With transition-state theory on rev-vdW-DF2//r2SCAN+rVV10, we obtain for the reaction O-SbCl2* + H2S → O-SbCl(SH)* + HCl (co-reactant's ligand exchange; following O-H* + SbCl3 → O-SbCl2* + HCl; the grafted Sb is bonded to one O of the surface) on SiO₂(101) surface (α-cristobalite) bearing 4.9 OH/nm² as single silanols (1.63 nm² slab cell) (remark: r2SCAN+rVV10 missed its lab check on barriers; a higher saddle may lie on the way; the products lie above the transition state) a log₁₀ of the first-order rate constant for reaction from the adsorbed state, in s⁻¹, at 300 °C of 5.9 and a log₁₀ of the first-order rate constant for reaction from the adsorbed state, in s⁻¹, at 400 °C of 6.6. With DD-r2SCAN, we obtain for a C_{O}-La_{Hf} pair in monoclinic HfO₂ [P2₁/c] (O site type: 4 × Hf at mean 2.20 Å, spin polarization 1 μB at q = -2 and 0 μB at q = -3, metastable minimum used for q = -3) (remark: the pair isn't bound at some charges) a mass-weighted atomic displacement between the relaxed -2 and -3 charge states of 2.84 amu^½ Å and a largest single-atom relaxation between charge states -2 and -3 of 0.11 angstrom.